beta-Si3N4 (space group P63/m), Mg on Si's site next to P on Si's site, charge +1, spin 1, about C1 symmetry, nucleus: N with 2 Si at 1.72 to 1.74 Å and 1 Mg at 1.98 Å, 3.17 Å from the atom with the most spin by PBEsol on HSE06 geometries => ¹⁴N isotropic hyperfine coupling constant 3.58 MHz, nitrogen-14 anisotropic hyperfine parameter (A∥ − a)/2 8.14 MHz, e²Qq/h (¹⁴N) 1.73 MHz, net unpaired spin inside the atomic Voronoi polyhedron 0.364 electrons
α-GaN, Fe substituting for Ga neighboring interstitial N, charge -1, spin 3/2, about Cs symmetry, nucleus: N with 3 Ga at 1.91 Å and 1 Fe at 2.10 Å, 2.1 Å from the atom with the most spin by DD-PBE0 on HSE06 geometries => ¹⁴N isotropic hyperfine coupling constant 6.34 MHz, nitrogen-14 anisotropic hyperfine parameter (A∥ − a)/2 0.89 MHz, e²Qq/h (¹⁴N) -1.17 MHz, net unpaired spin inside the atomic Voronoi polyhedron 0.073 electrons